Compound; Space group; Case; Functional; Remark; Result
aqueous conversion of [Mo(C6H4O2)(OH)2(H2O)2] (distorted octahedral, triplet, ligand bound by 2 phenolic O) to [MoO(C6H4O2)(H2O)2] (square pyramidal, singlet, ligand bound by 2 phenolic O); -; "balanced by liquid water; ligand, in any protonation state: catecholate"; PBE0-D3(BJ)/SMD//B3LYP-D4 with no outer waters; not checked against measurements; standard free energy change ΔG° at 25 °C 24.0 kJ/mol
rearranged form of fluorinated α-Al2O3(1-102), with terminal F and bridging F, after replacing 1.6 O per nm² by 2 F each; -; reaction O(surface) + 2 HF(g) → 2 F(surface) + H2O(g), 1.22 nm² cell; HSE06//r²SCAN+rVV10; "not checked against measurements; a rebuilt layer, which a real surface needn't reach"; "avg. reaction energy, zero to current coverage -1.60 eV; average reaction energy from 0.8 per nm² to this coverage -2.01 eV"
V; Im-3m, #229; tensile loading in the [111] direction, uniaxial stress state; r²SCAN; "this method missed its lab check; in r2SCAN an instability sets in before the peak"; "ideal strength in tension (first peak of the true stress vs. strain curve) 33.9 GPa; ideal strength normalized by Young's modulus 0.874"
Zn2SnO4 (P4122) doped with Ta on 6.25% of the Sn sites (7.7×10²⁰ cm⁻³); -; neutral dopants on a regular lattice, r2SCAN cell of the dopant-free crystal, SOC off; LAK on r²SCAN geometries; not checked against measurements; "Fermi energy measured from the bottom of the conduction band for rigid filling of the undoped host bands with as many electrons 0.945 eV; rigid-band density of states at the Fermi level of the undoped host at the same electron concentration 1.5e+21 per eV per cm³"
Si(111):H (1 H per topmost Si); -; ordered monolayer of the alkene C13H24 (Si-H* + R-CH=CH2 → Si-CH2CH2R*, R = undec-10-enyl), 3.13 × 10¹⁴ molecules/cm², 2 per cell; rev-vdW-DF2; not checked against measurements; "ΔE_rxn per molecule (vs uncoated surface + gas, negative if favourable) -2.16 eV; grafting energy per unit area from the vapour onto the ungrafted surface (negative = favourable) -6.7 eV/nm²"
InAlP2 (P-4m2) with C on 6.25% of the In sites (6.8×10²⁰ cm⁻³); -; ordered alloy, periodic array of neutral dopants, at the undoped r2SCAN lattice, site symmetry m, no spin-orbit coupling; TASK on r²SCAN geometries; "not checked against measurements; another form is close in energy, and other methods may prefer it"; "calculated average energy of the next-to-lowest majority-spin dopant-induced band in the gap, from the valence band edge 2.27 eV; calculated onset of the second-lowest majority-spin impurity band in the band gap above the VBM 2.05 eV; calculated upper band edge of the second-lowest majority-spin defect band in the gap, relative to the valence band top 2.35 eV; filling of the second-lowest majority-spin impurity band in the gap 0.0 %; C-projected weight of the second-lowest majority-spin impurity band within the bandgap 15 %; contribution of the neighbors of C to the second-lowest majority-spin impurity band in the gap 32 %"
Cu; Fm-3m, #225; cobalt impurity atom on the (111) facet, unreconstructed stepped (332) surface, 11.7 Å wide terraces, close-packed B steps with triangular microfacets, one step-edge Cu replaced by Co every 7.6 Å along the edge; RPBE on rescaled PBEsol geometries; -; Co magnetic moment 1.8 Bohr magnetons
MgBr2 (top)/ZrSe2 (bottom) bilayer with antiparallel alignment and AbC BaC stacking; -; stacking sequence read from the bottom up, capital letters denote anions, lattice-matched by strain; HSE06 on r²SCAN+rVV10 geometries; not checked against measurements; "VBM at Γ relative to the vacuum level above -6.156 eV; projected weight of the highest-energy valence band state on layer 1 from the bottom 100 %; projected weight of the highest-energy valence band state on layer 2 from the bottom 0.00 %; CB edge position (M point) vs. top vacuum level -4.927 eV; layer 1 character of the conduction-band minimum (bottom layer = 1) 100 %; layer 2 character of the conduction-band minimum (bottom layer = 1) 0.00 %"